Computed values

DFT (PBEsol) predicts that PdNi6In5 (Imm2) (-1% biaxial strain in the (001) plane) has an electronic DOS in a window of about ±0.4 eV centered on the Fermi energy of 0.585 states/eV per atom, a strain energy E_s of 2.251 meV/atom and a mean in-plane normal stress in the tension-positive convention of -2.129 GPa. TPSS gives C14 Laves phase Co2Nb an electronic DOS in a window of about ±0.4 eV centered on the Fermi energy of 1.486 states/eV per atom, a spin polarisation near the Fermi level of -10.81 % and a largest local spin magnetic moment μ_spin of 1.080 μB. DFT (PBE) gives Al8Co3Ir5 (Amm2) (-1% biaxial strain in the (100) plane) an electronic DOS in a window of about ±0.4 eV centered on the Fermi energy of 0.289 states/eV per atom. DFT (PBE) gives CoFe3Li4O8 (R-3m) (-1% uniaxial strain along [0001]) an electronic DOS in a window of about ±0.4 eV centered on the Fermi energy of 0.554 states/eV per atom, a spin polarisation near the Fermi level of 0.61 % and a largest local spin magnetic moment μ_spin of 3.698 μB. DFT (PBEsol) gives GeCSe4 (C2/m) (on the lattice of SnCSe4) an electronic DOS in a window of about ±0.4 eV centered on the Fermi energy of 0.385 states/eV per atom. LAK gives Mn2Hf (P63/mmc) (+2% biaxial strain in the (11-20) plane, other dimensions held) an electronic DOS in a window of about ±0.4 eV centered on the Fermi energy of 1.131 states/eV per atom. r²SCAN+D3(BJ) predicts that AlSc2B3N6 (P3m1) has an electronic DOS in a window of about ±0.4 eV centered on the Fermi energy of 0.319 states/eV per atom. DFT (r2SCAN) predicts that Al6Zr10O (P-31m) (-3.6% biaxial strain in the (11-20) plane, other dimensions held) has an electronic DOS in a window of about ±0.4 eV centered on the Fermi energy of 0.730 states/eV per atom. GFN1-xTB (tight binding) gives SnMo6S8 Chevrel phase (-1.6% uniaxial strain along [0001]) an electronic DOS in a window of about ±0.4 eV centered on the Fermi energy of 0.606 states/eV per atom, a strain energy E_s of 2.779 meV/atom and a stress along the uniaxial loading direction (positive for tension) of -2.911 GPa. DFT (PBEsol) predicts that Ge3As4 (Fd-3m) has an electronic DOS in a window of about ±0.4 eV centered on the Fermi energy of 0.565 states/eV per atom. DFT (PBE) predicts that WNb3O8 (P2/m) (+1% biaxial strain in the (001) plane) has an electronic DOS in a window of about ±0.4 eV centered on the Fermi energy of 0.471 states/eV per atom, a strain energy E_s of 2.028 meV/atom and a mean in-plane normal stress in the tension-positive convention of 2.646 GPa. BLYP predicts that Fe3P2O10 (C2/m) (+1% uniaxial strain along [100]) has an electronic DOS in a window of about ±0.4 eV centered on the Fermi energy of 0.308 states/eV per atom, a spin polarisation near the Fermi level of -33.06 % and a largest local spin magnetic moment μ_spin of 3.821 μB. DFT (LDA) predicts that NbSi7C8 (P3m1) has an electronic DOS in a window of about ±0.4 eV centered on the Fermi energy of 0.129 states/eV per atom. DFT (PBE) predicts that CuNb2MoCo8 (P-4m2) has an electronic DOS in a window of about ±0.4 eV centered on the Fermi energy of 1.392 states/eV per atom, a spin polarisation near the Fermi level of -30.25 % and a largest local spin magnetic moment μ_spin of 1.232 μB. DFT (r2SCAN) predicts that Al3InNAs3 (Cm) has an electronic DOS in a window of about ±0.4 eV centered on the Fermi energy of 0.044 states/eV per atom. optB88-vdW gives InGe2TaTe8 (Cm) (+1.5% uniaxial strain along [010], other dimensions held) an electronic DOS in a window of about ±0.4 eV centered on the Fermi energy of 0.329 states/eV per atom. optB88-vdW predicts that VNbTa2Ti2C6 (Amm2) (-1.5% uniaxial strain along [001]) has an electronic DOS in a window of about ±0.4 eV centered on the Fermi energy of 0.399 states/eV per atom. DFT (LDA) gives PtSn2TiS8 (P2/m) (-2.25% uniaxial strain along [100], other dimensions held) an electronic DOS in a window of about ±0.4 eV centered on the Fermi energy of 0.185 states/eV per atom. DFT (PBEsol) predicts that Al2NiCo (Imm2) has an electronic DOS in a window of about ±0.4 eV centered on the Fermi energy of 0.583 states/eV per atom, a spin polarisation near the Fermi level of -0.63 % and a largest local spin magnetic moment μ_spin of 0.349 μB. DFT (PBE) gives CrMoO4 (Cmm2) (+2% uniaxial strain along [100]) an electronic DOS in a window of about ±0.4 eV centered on the Fermi energy of 0.277 states/eV per atom, a largest local spin magnetic moment μ_spin of 2.517 μB, a strain energy E_s of 5.770 meV/atom and a stress along the uniaxial loading direction (positive for tension) of 9.049 GPa. r²SCAN+D3(BJ) gives CdSn5O6 (P4mm) an electronic DOS in a window of about ±0.4 eV centered on the Fermi energy of 0.145 states/eV per atom. SCAN gives TiZrGe2Si2 (P2) an electronic DOS in a window of about ±0.4 eV centered on the Fermi energy of 0.350 states/eV per atom. DFT (LDA) gives Cs4PF (Pmn21) (+3% biaxial strain in the (001) plane) an electronic DOS in a window of about ±0.4 eV centered on the Fermi energy of 0.350 states/eV per atom. DFT (r2SCAN) gives Ti8Si7Ge (Fmmm) an electronic DOS in a window of about ±0.4 eV centered on the Fermi energy of 0.539 states/eV per atom.